Calculated properties

When α-K3NiO2 is calculated with DFT (r2SCAN), the bulk over shear modulus is 2.01, the longitudinal sound speed is 4.02 km/s, the transverse sound speed is 2.20 km/s, the mean sound speed is 2.45 km/s, the Debye temperature is 265 K and the minimum lattice thermal conductivity is 0.62 W/(m K).